{"formula": "Ge4SnSiN8", "sg": "I-4", "xc": "PBEsol", "theoretical bandgap energy [eV]": 1.38}
{"formula": "AlAs4GaIn2", "sg": "Pmm2", "xc": "HSE03", "theoretical bandgap energy [eV]": 1.12}
{"formula": "HfTi2N3", "sg": "C2/c", "case": "(010) surface, 4.6 Å film", "xc": "PBEsol", "theoretical bandgap energy [eV]": 0.00}
{"formula": "Bi2InSbTe6", "sg": "Cm", "xc": "mBJ", "theoretical bandgap energy [eV]": 0.24}